Calculations on NaNi4O5 (space group C2/m) with r2SCAN yield a bulk modulus B0 of 180 GPa.
With r2SCAN+U, we obtain for TiTaO4 (space group Pc) a formation energy from the elements of -3.21 eV atom⁻¹.
Calculations on Pb3Hf2S7 (space group Cmc21) with a fit to the RPA's screening (on r2SCAN's bands) yield a screening wave vector of 1.24 Å⁻¹.
Calculations on MgSe4Ta2 (space group Pnnm) (temperature: 300) with r2SCAN yield a lattice thermal conductivity along the most conductive direction at 300 K (BTE, r2SCAN) of 11.96 W/(m K), a r2SCAN-BTE orientationally averaged lattice thermal conductivity at 300 K in the isotopically pure limit of 8.71 W/(m K), a four-phonon scattering fraction for heat-carrying modes at 300 K from the Boltzmann transport equation with r2SCAN of 3.1 %, a phonon mean free path at 50% cumulative lattice thermal conductivity at 300 K (BTE, r2SCAN) of 45.7 nm, an aa component of the lattice thermal conductivity tensor at 300 K (BTE with r2SCAN force constants) of 3.09 W/(m K) and a r2SCAN lattice thermal conductivity κL in the b direction at 300 K from the phonon Boltzmann equation of 10.44 W/(m K).
Calculations on LiCuMn5Te8 (space group P-42m) with r2SCAN yield a shear modulus μ of 5 GPa and a Young's modulus E of 15 GPa.
With r2SCAN+rVV10, we obtain for a Ga2S3(10-11) slab (space group R-3m) (remark: perhaps lowered by a distortion) a surface energy γ of 0.36 J/m2.
With r2SCAN, we obtain for Sr6La2Al4O15 (space group Cmc21) a net magnetic moment μ of 0.00 μB per atom.
With r2SCANh, we obtain for HfS4Se2Sr2Zr (space group P21/m) a net magnetic moment μ of 0.00 μB per atom.
With r2SCAN+rVV10, we obtain for O4Tl3V (space group Imm2) a pressure derivative of the average refractive index (dn/dP) of 46.09 10⁻³ per GPa, a highest photoelastic stress coefficient of 71.51 per TPa, a maximum acousto-optic figure of merit M2 for longitudinal waves of 250.00 10⁻¹⁵ s³/kg and a max. Brillouin FOM (n⁷p²/ρv) of 2028.5 10⁻⁹ m² s/kg.
With r2SCAN, we obtain for BaLa2S5Zn (space group I4/mcm) a mass density of 4.85 g cm⁻³, an energy above the lowest-energy combination of other phases of -9 meV atom⁻¹ and a cohesive energy (E_coh) of 5.09 eV atom⁻¹.
Calculations on TiGeO4 (space group I41md) with HSE06 yield a computed Eg of 3.20 eV.
With r2SCAN, we obtain for ScGe3Te6 (space group P312) a net magnetic moment μ of 0.00 μB per atom.
With r2SCAN, we obtain for GeN2Ti4 (space group Cmcm) a bulk modulus B0 of 201 GPa.
Calculations on AgCuHgSiTe4 (space group I-4) (temperature: 600, bands: hse06, carriers: holes, doping: 19) with AMSET without the carriers' screening of phonons (r2SCAN's bands fitted to HSE06's, with spin-orbit coupling) yield an AMSET-calculated hole mobility μh at 600 K of 43 cm²/(V s), an AMSET hole mobility along the second-best axis at 600 K of 40 cm²/(V s), a ratio of POP to total scattering rate for holes in the pristine crystal at T = 600 K of 94 %, a polar optical phonon scattering rate of holes in the pure crystal at 600 K of 80.0 per ps, a hole drift mobility μ computed using AMSET at a carrier density of 10¹⁹ cm⁻³ and 600 K of 37 cm²/(V s) and a p-type conductivity at p = 10¹⁹ cm⁻³ and 600 K (AMSET) of 60 S/cm.
With r2SCAN+U, we obtain for O6TaTiV (space group P42nm) a net magnetic moment μ of 0.00 μB per atom.
With PBEsol, we obtain for AuNaO8Sc2Zn4 (space group R-3m) a net magnetic moment μ of 0.00 μB per atom.
With BSE on r2SCAN, we obtain for hexagonal BMg3N3 a linear dichroism at the B 1s absorption edge of 19.10 Mb.
Calculations on BaF6Te (space group P-1) with r2SCAN+rVV10 yield a shear modulus μ of 17 GPa and a Young's modulus E of 45 GPa.
With r2SCAN+rVV10, we obtain for Na2S3 (space group C2/c) a mass density of 2.15 g cm⁻³ and a cohesive energy (E_coh) of 3.11 eV atom⁻¹.
With HSE06, we obtain for Cl8S3SeSn2Zn4 (space group P2/c) a computed Eg (with SOC) of 2.30 eV.
Calculations on C3Hf2Mo (space group P63/mmc) with r2SCAN yield a shear modulus μ of 206 GPa and a Young's modulus E of 498 GPa.
With r2SCAN+D4, we obtain for NPaTe (space group P4/nmm) a formation energy from the elements of -1.81 eV atom⁻¹.
With r2SCAN, we obtain for O5PTa (space group P4/n) an aa component of the lattice thermal conductivity tensor at 300 K (BTE with r2SCAN force constants) of 12.74 W/(m K), a r2SCAN lattice thermal conductivity κL in the b direction at 300 K from the phonon Boltzmann equation of 12.74 W/(m K), a κL along c at 300 K (r2SCAN-BTE) of 8.97 W/(m K), a phonon mean free path at 50% cumulative lattice thermal conductivity at 300 K (BTE, r2SCAN) of 32.7 nm, a r2SCAN-BTE orientationally averaged lattice thermal conductivity at 300 K in the isotopically pure limit of 11.50 W/(m K) and a four-phonon scattering fraction for heat-carrying modes at 300 K from the Boltzmann transport equation with r2SCAN of 11.0 %.
With r2SCAN+rVV10, we obtain for NiAs-type MgSe (space group P63/mmc) a net magnetic moment μ of 0.00 μB per atom.
Calculations on a BiNSc3(210) slab (space group Pm-3m) with r2SCAN yield a surface energy γ of 1.08 J/m2.
With HSE06, we obtain for B2O7Si2 (space group Pmn21) a computed Eg of 8.18 eV.
Calculations on HfNNbOS2 (space group P21) with DD-r2SCANH with spin-orbit coupling yield a computed Eg of 2.42 eV.
With r2SCAN, we obtain for InNb2Ti2Zr (space group P4mm) a mass density of 6.99 g cm⁻³, an energy above the lowest-energy combination of other phases of 78 meV atom⁻¹, a cohesive energy (E_coh) of 5.13 eV atom⁻¹ and a D(EF) of 0.95 per eV per atom.
Calculations on GeNi2O6Pt (space group R3) (temperature: 300) with r2SCAN+U yield a Γ_4ph/Γ_total of heat-carrying phonons at 300 K (r2SCAN+U, BTE) of 2.3 % and a r2SCAN+U BTE phonon MFP at 50% thermal conductivity accumulation at 300 K of 107.5 nm.
With r2SCAN, we obtain for BaNiP2 (space group Pmma) a net magnetic moment μ of 0.00 μB per atom.
Calculations on an AlFS(101) slab (space group I-4m2) with r2SCAN (remark: may be polar) yield a surface energy γ of 0.63 J/m2.
With r2SCAN+rVV10, we obtain for BiLi2Na (space group Fm-3m) a formation energy from the elements of -0.60 eV atom⁻¹.